Computed values

amorphous InGaZnO4 cooled from the melt at 270 K/ps, In atom (bonded to 5 O at 2.08 to 2.29 Å), no defects, quench #8; r²SCAN with semicore states (remark: such values missed their lab check, which had only other elements; a learned potential made the glass); indium-115 quadrupolar coupling C_Q 88 MHz